First-principles data

amorphous InZnO_x (In/Zn = 1/2), O atom (bonded to 1 In and 3 Zn; 3.40 Å from the defect) at an O vacancy (charge +2; the missing O was bonded to 2 In and 2 Zn; nearest metals Zn at 2.2 Å, Zn at 2.7 Å, In at 2.8 Å, In at 3.0 Å and Zn at 3.1 Å)
functional: r2SCAN
remark: not checked against measurements; a learned potential made the glass; without the cell's charged background, about 0.2 eV higher per unit of positive charge; with the core hole its sign may differ
initial-state O 1s binding energy relative to the average for oxygen in the defect-free film: 0.22 eV
initial-state chemical shift of the O 1s XPS binding energy from the same atom's defect-free value: 0.16 eV

pristine anatase TiO₂(101), surface Ti atom (bonded to 5 O, and to O of the adsorbate; 0.7 Å below the adsorbate-free surface's top heavy atom) beside intact adsorbed SiMe3(OMe), θ = 0.86 nm⁻²
functional: r2SCAN ΔSCF on r2SCAN+rVV10 geometries
remark: its lab check passed, but had no case like this; less sure, as electrons probably drifted into a level that the hole pulls down; less sure for a transition metal in a compound
Ti 2p3/2 relative binding energy (substrate line set to zero): 0.04 eV
final-state term of ΔEB(Ti 2p3/2) relative to the substrate peak: 0.16 eV

α-Al2O3 (R-3c), Si on Al's site next to Y on Al's site, charge 0, spin 1/2, about C3 symmetry, nucleus: Al with 6 O at 1.79 to 2.00 Å, 3.76 Å from the atom with the most spin, mean of 3 alike
functional: r2SCAN on HSE06 geometries
remark: this charge is never the stable one
²⁷Al nuclear quadrupole coupling constant (NQCC): -5.26 MHz
Voronoi atomic spin population ρ: 0.004 electrons

HI* + O* ⟶ OH* + I* over the Si termination of HfSi(210) (axes b < c < a)
functional: RPBE//rev-vdW-DF2
remark: not checked against measurements
reaction energy for separately adsorbed reactants and products: -0.85 eV

β-Si₃N₄(0001) covered with NH₂ (6.0 nm⁻²) and NH (6.0 nm⁻²), band of the N-H stretch of hydrogen-bonded NH2 bonded to Si (the higher in wavenumber of 2 such; one mode per cell) at the reacting site after the step N-HfCl(NH2)2* + NH3 → N-Hf(NH2)3* + HCl (earlier: HfCl4 binds at N-H and loses Cl as HCl, then NH3 replaces the grafted group's Cl with NH2, releasing HCl (twice)), computational cell 1.5 nm² in area
functional: r2SCAN+rVV10
remark: not checked against measurements; the product may have lower forms
IIR per cell (E ⊥ surface): 28 km/mol

Si₄₀C₄₄H₆₀ model of a-SiC:H at 42 at% H, reaction Si-C + H2S → Si-SH + H-C of one molecule with one Si-C bond, one site picked for a low TS, d(Si–C) = 1.9 Å, CN(attacked Si) = 4 C, CN(leaving C) = 4 Si, ∠Si–C–Si = 86°, 121°, 122° to the bond
functional: transition-state theory on r2SCAN+rVV10
remark: not checked against measurements; the glass is a bond-switching model; rough, as the saddle's unstable mode wasn't resolved; no tunnelling or back reaction
lg A at 900 °C (prefactor A in s⁻¹, incl. ZPVE contribution): 12.1

the reaction SiN(C(CH3)(NCH3))(CH3)* → Me-amd* + Si* on Co/Si-terminated CoSi2(110), Me-amd: N,N'-dimethylacetamidinate
functional: harmonic transition-state theory on RPBE//rev-vdW-DF2
base-10 logarithm of the forward reaction rate constant in s⁻¹ at 200 °C: 0.6
base-10 logarithm of the forward reaction rate constant in s⁻¹ at 300 °C: 2.5
base-10 logarithm of the forward reaction rate constant in s⁻¹ at 400 °C: 3.9
300 °C reverse rate constant per site at unit coverages, log10(k/s⁻¹): 6.3

C_O + H near the interface of amorphous SiO₂ on amorphous InGaZnO₄, 2.2 Å into the a-InGaZnO₄ from interface 2
functional: HSE06
remark: one site in one model; shallow levels aren't counted; the passivant doesn't stay bonded at the defect; includes a wider rearrangement of the stack
stable charge state q for any EF in the a-InGaZnO₄ gap: 7 e

amorphous InGaO_x (In/Ga = 1/1), In atom (bonded to 5 O; 3.73 Å from the defect) at an O vacancy holding one H (charge -1; as H on metal; the missing O was bonded to 2 In and 1 Ga; nearest metals Ga at 1.5 Å, In at 1.8 Å, In at 2.3 Å, Ga at 3.0 Å and Ga at 3.3 Å)
functional: LAK on r2SCAN geometries
remark: such values missed their lab check, which had only other elements; a learned potential made the glass; it may ionize in a larger cell; metals trap two of the electrons, and in HSE06 such forms are almost never as stable as charge +1
C_Q(¹¹⁵In): 230 MHz

magnesium monoxide (Fm3̄m), diffusion of interstitial antimony, path: the lowest for long-range travel, charge -1
functional: r2SCAN
remark: not checked against measurements
migration barrier: 0.81 eV
volume of migration, defined as +∂Em/∂p: 4.4 Å3
biaxial strain sensitivity of the activation energy for migration, (001) plane, tension positive, signed minimum over orientations: -95 meV/%
dE_m/dε for in-plane biaxial strain, (001) plane (ε > 0 in tension, max. over orientations): -47 meV/%
min. dE_m/dε over orientations (uniaxial stress ∥ [110], tensile ε > 0): -123 meV/%
largest (most positive) strain coefficient of the migration energy among orientations, under uniaxial tension along [110]: 32 meV/%

gas-phase dissociation Mg(NH2)(NHtBu) → Mg(NH2) + NHtBu
functional: ωB97M-V//ωB97X-D3(BJ)
remark: not checked against measurements
energy required to break the bond at T = 0 K: 3.40 eV

the reaction SiBr2Cl* → SiBrCl* + Br* on Mo/Si-terminated tetragonal MoSi2(110)
functional: rev-vdW-DF2
remark: this method missed its lab check
activation energy from the adsorbed reactant: 0.25 eV

reaction AlH(CH3)2* → AlH(CH3)* + CH3* on Al-terminated θ-CuAl2(001) precovered with 1.1 iPr-amd per nm², 1.83 nm² cell, iPr-amd: N,N'-diisopropylacetamidinate
functional: r2SCAN+rVV10//rev-vdW-DF2
remark: the same calculation in rev-vdW-DF2 missed its lab check on clean surfaces' barriers; the clean surface's cell may differ in width
coverage-induced shift of the transition-state energy from its clean-surface value, both relative to the gas phase: 0.04 eV

amorphous GaZnO_x (Ga/Zn = 1/5), O atom (bonded to 1 Ga and 3 Zn; 3.56 Å from the defect) at interstitial H (charge +1; as a hydroxyl; nearest metals Zn at 2.4 Å, Zn at 2.5 Å, Zn at 2.5 Å, Zn at 2.6 Å and Zn at 2.8 Å)
functional: r2SCAN
remark: not checked against measurements; a learned potential made the glass; includes a lasting rearrangement of the glass; without the cell's charged background, about 0.2 eV higher per unit of positive charge; with the core hole its sign may differ
initial-state O 1s binding energy relative to the average for oxygen in the defect-free film: 0.38 eV
initial-state chemical shift of the O 1s XPS binding energy from the same atom's defect-free value: -0.08 eV

a-InGaZnO (In:Ga:Zn = 1:1:4), O atom (bonded to 1 In, 1 Ga and 1 Zn; 3.24 Å from the defect) at interstitial H (charge -1; as H on metal; nearest metals Zn at 1.6 Å, Zn at 1.8 Å, Zn at 2.7 Å, Zn at 3.0 Å and Ga at 3.1 Å)
functional: r2SCAN
remark: such values missed their lab check; a learned potential made the glass; usually not the lowest form at this charge
¹⁷O C_Q: 4.77 MHz
asymmetry ηQ of the quadrupole coupling tensor: 0.57

a-SiO₂ surface model carrying 1.4 free OH per square nanometre, one impact of a neutral 35 eV Ar atom, 0 K slab, normal-incidence trajectory whose line lies 0.34 Å from O 0.6 Å under the top and 1.46 Å from Si 1.2 Å under the top
functional: r2SCAN molecular dynamics
remark: one trajectory, not a mean; a learned potential made the glass
maximum depth d_max of Ar below the topmost host atom (negative above it): 3.67 Å
distance of closest approach between the projectile and any H atom: 2.36 Å
distance of closest approach between the projectile and any O atom: 1.55 Å
distance of closest approach between the projectile and any Si atom: 1.90 Å